Simulation summary

With HSE06 ΔSCF, we obtain for a Si atom (bonded to 4 O at 1.61 to 1.62 Å; 5.9 Å into the amorphous SiO2 from the interface) in a stack of SiO2/Si(001) under 1.5% biaxial compressive strain (remark: atoms' shifts narrowly missed their lab check; one small model of the interface; the frozen core made Si's shifts 12% too large in test molecules; includes this model's interface dipole) an EB − ⟨EB⟩ for Si 2p (average taken inside the Si layer) of 4.15 eV.